DFT results

Q: What does DFT (r2SCAN) give for a sheet of HfZrTiSe6?
A: The ionisation energy is 5.7 eV.

Q: What does DFT-PBEsol give for a sheet of Sb₂STe₂ (strained +1.5% along both in-plane axes) (remark: doubtful)?
A: The ionisation energy is 5.0 eV.

Q: What does DFT-PBEsol give for a sheet of SbVC₂ (remark: doubtful)?
A: The ionisation energy is 5.9 eV.

Q: What does DFT-PBEsol give for a sheet of Pb₃GeSSe₂Te (ε = +1.5% along the shortest lattice translation, zero transverse strain) (remark: doubtful)?
A: The ionisation energy is 4.7 eV.

Q: What does DFT (r2SCAN) give for a sheet of BiSb3Se3Te3 (remark: doubtful)?
A: The ionisation energy is 5.7 eV.

Task: estimate the MS2 result for a sheet of VSSe (same cell size and shape as MoSSe).
Answer: ionisation energy 6.0 eV

Q: What does DFT (r2SCAN) give for a sheet of diarsenic triselenide (strained +1.6% along both in-plane axes) (remark: doubtful: it relaxed to a cell whose proportions differ from the given one's by over 8%)?
A: The ionisation energy is 5.8 eV.

Q: What does hybrid DFT (HSE06) give for a sheet of CaCdCl₄ (uniaxially strained in-plane by +3%, normal to a shortest lattice vector)?
A: The ionisation energy is 9.0 eV.

Task: estimate the DFT-PBE result for a sheet of ZrSn2S6 (+0.5% biaxial strain in its plane).
Answer: ionisation energy 6.7 eV

Q: What does DFT (r2SCAN) give for a sheet of AgP2BiTe6 (remark: doubtful)?
A: The ionisation energy is 5.5 eV.

Task: estimate the DFT (r2SCAN) result for a sheet of ZrNCl (+2.4% biaxial strain in its plane).
Answer: ionisation energy 6.9 eV

Task: estimate the r²SCAN+rVV10 result for a sheet of Mg₂SnBr₆.
Answer: ionisation energy 6.4 eV